With BLYP, we obtain for HfPd6Al (Cmmm) (P4/mmm ordering) a D(E) averaged from about 0.4 eV below to about 0.4 eV above E_F of 0.436 states/eV per atom.
Calculations on Mo2NbSnS8 (Amm2) with HSE12 yield a theoretical energy band gap of 0.0 eV.